Calculated properties

| Compound | Space group | Case | Functional | Remark | Energy relative to the P1 order with 50% unlike pairs [meV/atom] |
|---|---|---|---|---|---|
| ordered NiBr0.5Cl1.5 | No. 2 | P-1 site ordering, fraction of unlike pairs = 50% | SevenNet-0 (machine-learned potential) | doubtful: it includes the strain energy of another functional's geometry | -0.856 |
| Fe4As3PSe4 | P-1 | P-1 order with 50% unlike pairs | SCAN+rVV10 | doubtful: it includes the strain energy of another functional's geometry | -1.521 |
| FrCs3H4O4 | P1 | P1 order with 45% unlike pairs | PBEsol | - | -0.041 |
| ZnIn3AsTe4 | P1 | P1 order with 44% unlike pairs | HSE06 | - | 3.921 |
| Cu3AgAl3 | R3 | - | vdW-DF2 | doubtful: it includes the strain energy of another functional's geometry | 9.759 |